DFT results

Q: What does r²SCAN+rVV10//rev-vdW-DF2 give for the reaction CHC* → CH* + C* on Ir(100) (remark: the same calculation in rev-vdW-DF2 missed its lab check)?
A: The activation barrier from the adsorbed reactant is 1.35 eV.

Q: What does ωB97M-V/SMD//B3LYP-D4 give for the aqueous hydrolysis intermediate for In-Sb bond scission in the InSb model cluster In(OH)2(H2O)-SbH2 by H2O (3 further explicit waters, in pure water, hydrolysis; at this point: with the bond broken and no new group other than water on the metal)?
A: The In-Sb Wiberg bond order (bond to the leaving group) is 0.04, the intrinsic atomic orbital charge on the central In is 1.59 e and the intrinsic atomic orbital charge on the leaving Sb is -0.48 e.

Q: What does rev-vdW-DF2 give for one Nb atom filling a single Ni vacancy 2.1 Å beneath the Al/Ni-terminated (110) facet of NiAl (remark: this method missed its lab check on pure metals)?
A: The substitution energy (Nb taken from solid Nb, Ni returned to ferromagnetic solid Ni) is 2.22 eV and the segregation energy (from the like site 4.2 Å deep, negative if this site is favored) is -0.06 eV.

Q: What does r2SCAN give for an In atom (bonded to 6 O; to 5 O without the defect; 3.71 Å from the defect) at an O vacancy holding one H (charge -1; as H on metal; the missing O was bonded to 3 In; nearest metals In at 1.7 Å, In at 1.9 Å, In at 2.2 Å, In at 3.3 Å and In at 3.7 Å) in amorphous ternary oxide containing indium and zinc in a mole ratio of 2 to 1 (remark: such values missed their lab check, which had only other elements; a learned potential made the glass; it may ionize in a larger cell; metals trap two of the electrons, and in HSE06 such forms are almost never as stable as charge +1)?
A: The quadrupole coupling C_Q of ¹¹⁵In is -271 MHz and the field-gradient asymmetry η is 0.70.

Q: What does optB88-vdW//rev-vdW-DF2 give for Ni(N,N,N',N'-tetramethylethylenediamine)Cl2* + Al(CH3)2* → Ni(N,N,N',N'-tetramethylethylenediamine)Cl* + Al(CH3)2Cl* on Al-terminated Ni2Al3(10-11) (tmeda: tetramethylethylenediamine) (remark: the same calculation in rev-vdW-DF2 missed its lab check; a lower path, on which other bonds change too, may exist; a much lower path may exist)?
A: The activation barrier from the separately adsorbed reactants is 1.35 eV.

Q: What does ωB97M-V//r²SCAN+rVV10 give for the reaction Mg* + 2 F* + 2 CF3COOH(g) → Mg vacancy + Mg(CF3COO)2(g) + 2 HF(g) at a top Mg atom (originally bonded to 5 F) on (110) MgF2 surface (1.58 nm² surface cell) (remark: r2SCAN+rVV10 missed its lab check on which materials etch)?
A: The overall reaction energy per atom removed is 5.07 eV.

Task: estimate the PBEsol result for a 3-atom Nb cluster on α-cristobalite SiO2(101) with 2.4 OSiMe3 and 2.4 OH per nm² (lowest form found, unreacted with the surface) (remark: the same calculation in r2SCAN+rVV10 missed its lab check; may include a change of the surface itself; an atom lies within the surface; rests on an intact structure that is metastable against reacting with the surface; the program warned about an electronic state; a cluster reacted with the surface in this method; the heaped form may be barely stable, or a saddle).
Answer: binding energy per atom against free atoms (positive if bound) 4.03 eV

Task: estimate the r²SCAN-D4//rev-vdW-DF2 result for solid Ti(C9H15N2)(C5H5)Cl2 (C9H15N2 has SMILES CC(C)c1cc(C(C)C)[n-]n1) (crystal of discrete molecules packed in P21/c, 12 f.u. in the primitive cell) (remark: the same calculation in rev-vdW-DF2 missed its lab check on differences between like compounds).
Answer: static sublimation energy (no vibrations) 114.4 kJ/mol, sublimation enthalpy at 298 K (estimated as the static energy minus 2RT) 109.5 kJ/mol and D4 dispersion part of the static sublimation energy 67.8 kJ/mol

Task: estimate the HSE06 result for the Mg-vacancy pair (MgAl–VO) in sapphire (alumina) (total spin moment of 1 μB in the 0 charge state and 0 μB in the -1 charge state).
Answer: mass-weighted displacement ΔQ between the charge states (0/-1) 1.76 amu^½ Å and largest displacement of an atom between the charge states (0/-1) 0.22 Å

Q: What does HISS give for N on O's site next to a vacancy of Zn in wurtzite ZnO [P63mc] (net spin 2 μB at charge +1 and 1 μB at charge 0, in a metastable form at charge +1) (remark: one charge is never the lowest (negative U); such values missed their lab check)?
A: The vertical photoionization energy (electron release from charge 0) is 2.53 eV and the vertical emission energy if radiative (hole capture at charge 0) is 0.93 eV.

Q: What does r2SCAN give for interstitial Fe in monoclinic ZrO2 [P21/c] (charge +3, 3 unpaired electrons)?
A: The distance from Fe to O (the 2 nearest O) is 1.81 Å, the stretching force constant between Fe and O (the 2 nearest O) is 13.4 eV/Å², the distance from Fe to O (the 3rd to 4th nearest O) is 1.85 Å, the stretching force constant between Fe and O (the 3rd to 4th nearest O) is 11.6 eV/Å², the distance from Fe to Zr (the 2 nearest Zr) is 2.59 Å and the stretching force constant between Fe and Zr (the 2 nearest Zr) is 8.0 eV/Å².

Task: estimate the harmonic transition-state theory on RPBE//rev-vdW-DF2 result for RhCl(PF3)2* + B* → Rh(PF3)2* + BCl* on Rh(111) predosed to 23.5 B per nm² (surface cell area 1.57 nm²) (remark: the surface itself rearranges; a bond is so stretched that an adsorbate may be little more than its pieces; the layer rearranges into a higher form than its reference, and a lower one may exist; it may split as it lands; the layer has a lower arrangement that the search missed; the barrier may be far too high, as the path may not begin at the reactant's lowest pose; the search may have missed a lower arrangement of the layer; may be too fast, as any rise to the separated fragments isn't counted).
Answer: log10 of the forward rate constant in s⁻¹ (200 °C, per site at unit coverages) -4.7, log10 of the forward rate constant in s⁻¹ (300 °C, per site at unit coverages) -1.7 and log10 of the forward rate constant in s⁻¹ (400 °C, per site at unit coverages) 0.4

Task: estimate the r²SCAN-D4/SMD//B3LYP-D4 result for the Si-O bond-breaking step in wet etching of SiO2 (modeled by the Si(OH)2F-OSiH3 cluster) by liquid water (6 additional explicit water molecules, pure water, associative mechanism) (remark: this method missed its lab check; the change with temperature is unreliable).
Answer: log10 of the Eyring rate per bond in s⁻¹ (80 °C, in pure water) 5.1 and log10 of the Eyring rate per bond in s⁻¹ (160 °C, in pure water) 4.7

Q: What does BEEF-vdW on rescaled rev-vdW-DF2 geometries give for F out-diffusion at the Mo/Si-terminated tetragonal MoSi2(110) surface (the most weakly bound atom of an adsorbed layer of 5.6 F atoms/nm² (3 per cell), with the others left on the surface, from its most stable site 2.15 to 4.3 Å deep to that on the surface) (remark: not checked against measurements; run without spin, though it may be magnetic; metastable, as a structure with a displaced host atom lies over 1 eV lower; a lower route may have been missed; the saddle leads to a state with a displaced host atom; not the effective barrier, as the route passes a lower minimum that would trap the atom)?
A: The energy of the saddle point relative to the starting site (without zero-point energy) is 0.09 eV.

Task: estimate the HSE06-D3(BJ)//r²SCAN+rVV10 result for the etch step *OH + *OH → *O + H2O(g) (H2O forming from OH and a neighbouring OH; once the site has reacted with 2 HBr) on rutile-structured SnO2 (110) surface without adsorbates (1.29 nm² surface cell) (remark: not checked against measurements; a higher saddle may lie on the way; includes a rearrangement after desorption; sensitive to the slab's thickness; the initial surface may have a lower form).
Answer: overall barrier (largest rise from any state to a later one, desorption included) 2.45 eV

Q: What does r²SCAN ΔSCF give for an O atom (neighbours Ga at 1.95 Å (which has 5 O), In at 2.10 Å (5 O), Zn at 2.13 Å (4 O), Zn at 2.13 Å (4 O); 3.1 Å from the defect) at an O vacancy holding one H (charge +1; as H on metal; the missing O was bonded to 3 In and 1 Zn; nearest metals In at 2.2 Å, In at 2.5 Å, Zn at 2.5 Å, In at 2.5 Å and In at 3.0 Å) in a-In–Ga–Zn–O with cation ratio In:Ga:Zn = 1:3:6 (remark: not checked against measurements; a learned potential made the glass; without the cell's charged background, about 0.2 eV higher per unit of positive charge)?
A: The core-level O 1s binding-energy shift (relative to its element's mean in the defect-free film) is 0.26 eV.

Task: estimate the r²SCAN ΔSCF on HSE06 geometries result for an O atom (bonded to 1 H at 1.00 Å and 2 Al at 1.76 to 1.80 Å; bonded to the added H; 1.2 Å into the amorphous Al2O3 from the interface) at an O vacancy with added H (charge +3; 1.6 Å into the amorphous Al2O3 from the interface) in a stack of non-crystalline Al2O3 on the (-201) plane of beta-phase Ga2O3 (remark: atoms' shifts narrowly missed their lab check; one small model of the interface; the glass has partly ordered; includes a wider rearrangement of the stack; atoms move off their sites; the passivant doesn't stay bonded at the defect; includes this model's interface dipole).
Answer: core-level O 1s binding-energy shift (relative to the mean line inside the β-Ga2O3 without the defect) 2.67 eV

Q: What does LAK on r²SCAN geometries give for Ga-doped MgZnO2 (Pmc2₁) with 3.12% of the Mg sites replaced by Ga (6.6×10²⁰ cm⁻³) (ordered alloy, neutral dopants in a periodic supercell, undoped r2SCAN lattice parameters, without SOC) (remark: the same calculation in HSE06 missed its lab check)?
A: The optical effective mass along a (undoped host with as many electrons in rigid bands) is 0.432 m_e, the optical effective mass along b (undoped host with as many electrons in rigid bands) is 0.449 m_e and the optical effective mass along c (undoped host with as many electrons in rigid bands) is 0.442 m_e.

Q: What does r²SCAN with half a core hole give for an O atom (neighbours Ga at 1.87 Å (which has 4 O), Ga at 1.93 Å (4 O), Ga at 1.94 Å (5 O)) in a-Ga2O3 (undefected host, quenched structure no. 6, broadening width 1 eV, energies corrected to reproduce the experimental peak in ZnO) (remark: not checked against measurements; a learned potential made the glass)?
A: The peak cross-section of the O K-edge absorption (1st of 2 peaks) is 1.21 Mb and the peak cross-section of the O K-edge absorption (2nd of 2 peaks) is 1.35 Mb.

Task: estimate the r²SCAN+rVV10 result for the band of the O-H stretch of OH bonded to Ga and In (one mode per cell) at the reacting site before the step O-H* + O-HfCl3* → (O)2HfCl2* + HCl (earlier: HfCl4 binds at O-H and loses Cl as HCl) on amorphous InGaZnO4 with 6.9 OH per nm² (1.2 nm² cell) (remark: not checked against measurements; one small patch, and a learned potential made the glass).
Answer: infrared intensity (per cell, field normal to the surface) 24 km/mol

Task: estimate the RPBE on r²SCAN geometries result for interstitially incorporated La in amorphous Ta4N5 (optimized from starting points in the largest free-volume pockets, avg. over sites) (remark: the same calculation in r2SCAN missed its lab check; a learned potential made the glass; other atoms move most in some hops; an estimate, as the glass settled further at some sites; single hops understate the barrier to diffusion).
Answer: solution energy at the easiest hop's saddle (against bulk La) 1.39 eV

Task: estimate the transition-state theory on RPBE-D3(0) on r²SCAN+rVV10 geometries result for a single Si atom on a pristine freestanding 1H-WS2 monolayer (remark: not checked against measurements; bonds of the sheet break open; the atom probably desorbs more easily than it passes; assumes that the spin changes freely; rough, by a factor of ten or more; no tunnelling).
Answer: log10 of the rate of crossing the barrier through the sheet in s⁻¹ (from where it lands, 25 °C) -48.5 and log10 of the rate of crossing the barrier through the sheet in s⁻¹ (from where it lands, 400 °C) -15.2

Q: What does optB88-vdW//rev-vdW-DF2 give for the reaction Al(C2H5)3* → Al(C2H5)2* + C2H5* on Al-terminated Al3Ta(110) precovered with 7.2 CH3 per nm² (surface cell area 1.4 nm²) (remark: the same calculation in rev-vdW-DF2 missed its lab check on clean surfaces' barriers; it may split as it lands; the layer has a lower arrangement that the search missed; only an estimate, as no saddle converged)?
A: The activation barrier from the adsorbed reactant is 1.81 eV.

Q: What does r²SCAN+rVV10 give for monoclinic (P21/c) ZrO2 with Ca on 6.25% of the cation sites and Nb on 12.5% of the cation sites (stress-free, one quasi-random Zr26Nb4Ca2O64 cell)?
A: The effective coordination number of Nb is 6.2, the mean bond length of Nb is 2.030 Å, the effective coordination number of Zr is 6.7, the mean bond length of Zr is 2.140 Å, the effective coordination number of Ca is 6.8 and the mean bond length of Ca is 2.294 Å.

Q: What does r2SCAN give for Cu on Hf's site in HfSiO4 [I41/amd] (net spin 4 μB at charge +1 and 3 μB at charge 0) (remark: the same atoms are lower as another defect; the spin is unsure; one charge would lose its carrier to a band; such values missed their lab check)?
A: The effective phonon energy (charge +1, along the +1/0 configuration coordinate) is 27 meV, the relaxation energy (charge 0, from the geometry of charge +1) is 0.36 eV, the Huang Rhys factor (charge 0, from the geometry of charge +1) is 4.9, the effective phonon energy (charge 0, along the +1/0 configuration coordinate) is 34 meV and the emission width at 0 K (electron capture at charge +1) is 0.42 eV.

Task: estimate the r²SCAN+rVV10 result for an interstitial Ni atom (Ni_i) in monoclinic arsenic triselenide.
Answer: distance from the Ni atom to its nearest neighbour, Se (charge +2) 2.51 Å, distance from the Ni atom to its nearest neighbour, Se (charge +1) 2.44 Å, distance from the Ni atom to its nearest neighbour, Se (charge 0) 2.31 Å and distance from the Ni atom to its nearest neighbour, As (charge -2) 2.28 Å

Q: What does r²SCAN+rVV10 give for a (0001)-cut slab of B4 (wurtzite, P63mc) GaN with 3 cationic layers and vacuum on both sides (2×2 surface unit cell (35 Å²) with 3 each of OH⁻ and H⁺ adsorbed on the positive and negative sides, respectively) (remark: not checked against measurements)?
A: The polar displacement in the film's middle as a share of the bulk's (along the bulk's direction) is 117 %, the polar displacement of the cations relative to the anions in the film's middle (in-plane magnitude) is 0.031 Å and the polar displacement of the cations relative to the anions in the film's middle (toward the positive face) is 0.746 Å.

Q: What does LAK on r²SCAN geometries give for an O atom (bonded to 3 In and 1 Ga; 3.56 Å from the defect) at an O vacancy (charge 0; the missing O was bonded to 4 In; nearest metals In at 1.8 Å, In at 2.1 Å, In at 2.4 Å, In at 2.6 Å and In at 3.8 Å) in a-In–Ga–Zn–O with cation ratio In:Ga:Zn = 3:1:1 (remark: such values missed their lab check; a learned potential made the glass)?
A: The quadrupole coupling C_Q of ¹⁷O is 2.40 MHz.

Task: estimate the ωB97M-V/SMD//B3LYP-D4 with no outer waters result for the complexation reaction [Ti(H2O)6]³⁺ + C2H6O7P2²⁻ = [Ti(C2H6O7P2)(H2O)4]⁺ + 2 H2O in water (ligand, in any protonation state: 1-hydroxyethane-1,1-diphosphonate) (remark: this method missed its lab check; the method's mean absolute error on like measurements is 9.3 log units).
Answer: log10 of the binding constant at 25 °C 23.8 and standard Gibbs energy of reaction at 25 °C -136.1 kJ/mol

Q: What does HSE06 give for the Cu-Se pair (CuGa–SeAs) in gallium arsenide (GaAs) (lowest formation energy configuration for each q)?
A: The relaxation volume (charge 0) is -2.6 Å³, the slope of the formation energy with tensile biaxial strain in the (001) plane (charge 0, minimum over orientations) is -20 meV/%, the slope of the formation energy with tensile biaxial strain in the (001) plane (charge 0, maximum over orientations) is 30 meV/%, the slope of the formation energy with tensile strain under uniaxial stress along [110] (charge 0, minimum over orientations) is -21 meV/% and the slope of the formation energy with tensile strain under uniaxial stress along [110] (charge 0, maximum over orientations) is 35 meV/%.

Q: What does r²SCAN+rVV10 give for Sn(NMe2)4 adsorbed on bare In0.5Ga0.5As(110) (coverage 0.51 per nm², intact) (remark: partly dissociated, with a bond stretched by over 18%; the alloy is an ordered stand-in)?
A: The net Bader charge on the adsorbate is -0.26 e and the vacuum level shift on adsorption is -0.67 eV.

Q: What does PBEsol ΔSCF on r²SCAN+rVV10 geometries give for a C atom (bonded to H and 2 C, and to 2 W of the surface; C-C 1.46 to 1.47 Å, C-surface W 2.43 to 2.45 Å; one of 2 alike) of intact adsorbed PhSH on adsorbate-free W (110) facet (surface coverage 0.88 nm⁻²) (remark: not checked against measurements; at best metastable, as a reacted form is lower)?
A: The core-level C 1s binding-energy shift (relative to C bonded to H and 2 C in gaseous PhSH, which has several such atoms, after adding the adsorbate-free surface's work function) is -0.58 eV.